Q: What does LDA give for Al4CdO8Zn (F-43m, #216) (remark: doubtful: it includes the strain energy of another functional's geometry)?
A: The formation energy is -2.9 eV/atom.

Q: What does HSE06 give for Ta4Ti3 (P6/mmm, #191)?
A: The formation energy is 0.2 eV/atom.

Task: estimate the PBEsol result for Mg2LuZn4 (I4/mmm).
Answer: formation energy -0.2 eV/atom

Q: What does MACE-MPA-0 (machine-learned potential) give for CCs2N2 (C2/m, #12)?
A: The formation energy is -0.5 eV/atom.

Q: What does PET-OMat-S (machine-learned potential) give for As2In5PSb2 (C2/m, #12)?
A: The formation energy is 0.0 eV/atom.

Task: estimate the PET-MAD-S 1.6 (machine-learned potential) result for Cd5S2Se2Te (R3m, #160).
Answer: formation energy -0.6 eV/atom

Q: What does HSE06 give for C6HfTa2W3 (P4/mmm, #123)?
A: The formation energy is -0.3 eV/atom.

Task: estimate the PBEsol result for AgPd (Fd-3m, #227).
Answer: formation energy -0.1 eV/atom

Task: estimate the r2SCAN result for GaGeRh2 (Fm-3m, #225).
Answer: formation energy -0.5 eV/atom

Q: What does PBEsol give for HfIrRhSc (F-43m, #216)?
A: The formation energy is -1.0 eV/atom.

Q: What does PBEsol give for Ca2MnN2 (C2/m, #12) (remark: not the ground state)?
A: The formation energy is -0.9 eV/atom.

Task: estimate the HSE06 result for Y6Zn4GaSn (C2/m).
Answer: formation energy -0.5 eV/atom

Q: What does PBEsol give for Ge13Si (I-4m2, #119)?
A: The formation energy is 0.0 eV/atom.

Task: estimate the PBEsol result for S5SeSn2Zr (P3m1, #156) (remark: doubtful: it includes the strain energy of another functional's geometry).
Answer: formation energy -0.8 eV/atom

Task: estimate the r2SCAN result for Cd7HgS8 (P3m1).
Answer: formation energy -0.8 eV/atom

Task: estimate the LDA result for AsBGa3PSb2 (Pm, #6).
Answer: formation energy 0.0 eV/atom

Q: What does r2SCAN give for CoCrFe4 (F-43m, #216)?
A: The formation energy is 0.3 eV/atom.

Task: estimate the HSE06 result for C2InMn2 (Cmmm, #65) (remark: not the ground state; doubtful).
Answer: formation energy 0.5 eV/atom

Q: What does r2SCAN+D3(BJ) give for As2CsPb2Rb (C2/m, #12) (remark: doubtful: it includes the strain energy of another functional's geometry)?
A: The formation energy is -0.4 eV/atom.

Task: estimate the PBEsol result for F6SeSr (C2/m, #12).
Answer: formation energy -2.5 eV/atom

Task: estimate the r2SCAN result for InLaN4Sc2 (Pmmm, #47).
Answer: formation energy -1.3 eV/atom

Task: estimate the SevenNet-0 (machine-learned potential) result for MgHgSe2 (Cm).
Answer: formation energy -0.7 eV/atom

Task: estimate the LDA result for CdGe2I6 (C2/m).
Answer: formation energy -0.7 eV/atom

Task: estimate the PET-OMat-S+D3(BJ) (machine-learned potential) result for Ga5InSb6 (P3m1, #156).
Answer: formation energy -0.1 eV/atom